Simulation summary

AgGaSiS4 in I-4, Ho on Ag's site | DFT-HSE06 (remark: 4f levels left out) | trap level E_t − E_v (0/+2): 2.20 eV | trap depth E_c − E_t (0/+2): 1.36 eV | trap level E_t − E_v (-2/0): 3.28 eV | trap depth E_c − E_t (-2/0): 0.27 eV
Mg in Im-3m, (100) surface, ending in Mg over Mg | DFT-r2SCAN | azimuthally averaged tensile surface stress: 1.1 N/m
Al8SbAs7 in F-43m, As vacancy, site 24g at 0.5 0.25 0.25 | r2SCAN with HSE06 band edges | free-to-bound emission linewidth at 300 K (hole capture in charge state 0): 0.34 eV
In2AsP in I-42d, interstitial H | DD-RSH-CAM | trap level E_t − E_v (0/+1): 0.97 eV | trap depth E_c − E_t (0/+1): 0.00 eV
LaMnSi2 in Cmcm, dilute B solute on Si's site | DFT-r2SCAN | E_sol at the solubility limit: 0.98 eV | solute misfit volume: -11.2 Å³ per solute atom
LiCa2C3H in P4/mbm, B on C's site, site 2d at 0 0.5 0 | r2SCAN with HSE06 band edges (remark: further charges may be stable) | number of unpaired spins in charge state 0: 1 | number of unpaired spins in charge state -1: 0.00
(103) Ru2GdP2 surface in I4/mmm, terminated by Ru over P | DFT-r2SCAN | azimuthally averaged tensile surface stress: 1.2 N/m
YBiO4 in P2/c, Bi on Y's site | r2SCAN with HSE06 band edges | number of unpaired spins in charge state +2: 0.00 | number of unpaired spins in charge state +1: 1 | number of unpaired spins in charge state 0: 0.00
(10-14) SrBaTeSe surface in R3m, terminated by BaSe over SrTe and, on the other side, terminated by SrTe over BaSe | r2SCAN+rVV10 | average surface energy: 0.42 J m⁻² | tensile surface stress averaged over both faces and all in-plane directions: 0.7 N/m
(001) AlNa3S3 surface in P2_1/c, terminated by S over Na, from the bulk band edges | DFT-HSE06 | E_vac − E_VBM: 5.7 eV
MgSi2B12 in Pnma, Si vacancy, site 4c at 0.08 0.25 0.87, in the growth that favours it most | r2SCAN with HSE06 band edges | formation energy at the VBM for charge state -4: 12.40 eV
MgTa2O6 (magnesium tantalate) in Pbcn, F-for-O substitution, site 8d at 0.08 0.12 0.59, in the growth that favours it most | r2SCAN with HSE06 band edges | defect formation energy E^f for a mid-gap Fermi level: -0.82 eV